r²SCAN+SOC predicts that ordered In0.2Ga0.8P0.2Sb0.8 [R3m] has a calculated E_g of 0.00 eV.
sX-LDA predicts that the (11-20) surface of Ge2Si7C [R3m] (3.7 Å film) has a calculated E_g of 0.30 eV.
HISS+SOC gives Pb3 S3 Se1 Sn1 [R3m] a calculated E_g of 0.26 eV.
PBEsol predicts that the (101) Cu1 Mg4 Pd5 surface [P4/mmm] (12.3 Å film) has a calculated E_g of 0.00 eV.